DFT results

When Gd3CuO6 in P-1 is calculated with r2SCAN+U+rVV10, the E_f is -3.03 eV/atom.